Computed values

formula  space group  method  remark  result
CuZn3AlSe2S3  C222, orthorhombic  hybrid DFT (HSE06)  -  calculated smallest direct band-gap energy E_g,dir 2.59 eV; crystal density 4.35 g/cc; signed distance to the hull of all other phases (positive above) 15 meV/atom
AsP2  Cmc21, orthorhombic  hybrid DFT (HSE06)  -  calculated smallest direct band-gap energy E_g,dir 1.92 eV; calculated SOC-corrected band gap 1.23 eV
TlMgB5O10  P21/c  hybrid DFT (HSE06)  -  calculated smallest direct band-gap energy E_g,dir 3.49 eV
CaSnF6  P21/c  hybrid DFT (HSE06)  -  calculated smallest direct band-gap energy E_g,dir 7.90 eV
B25C6N25  Pm, monoclinic  hybrid DFT (HSE06)  -  calculated smallest direct band-gap energy E_g,dir 0.55 eV; crystal density 1.90 g/cc; signed distance to the hull of all other phases (positive above) 28 meV/atom
Cs2BaZn4Ga4Sb8O32  P1, triclinic  hybrid DFT (HSE06)  -  calculated smallest direct band-gap energy E_g,dir 3.38 eV
Y3ZrO6  R-3, rhombohedral  hybrid DFT (HSE06)  -  calculated smallest direct band-gap energy E_g,dir 1.08 eV
CsNaBiS2  Pc, monoclinic  hybrid DFT (HSE06)  -  calculated smallest direct band-gap energy E_g,dir 2.36 eV
Cs3NdO3  C2/m  hybrid DFT (HSE06)  4f levels left out  calculated smallest direct band-gap energy E_g,dir 3.43 eV
Sr3SnNb8O24  P1, triclinic  hybrid DFT (HSE06)  -  calculated smallest direct band-gap energy E_g,dir 3.16 eV; calculated SOC-corrected band gap 3.02 eV
Zn2BeS3  Cmc21, orthorhombic  hybrid DFT (HSE06)  -  calculated smallest direct band-gap energy E_g,dir 4.22 eV; crystal density 3.65 g/cc; signed distance to the hull of all other phases (positive above) 15 meV/atom
InMo(PO4)3  R-3, rhombohedral  hybrid DFT (HSE06)  -  calculated smallest direct band-gap energy E_g,dir 3.04 eV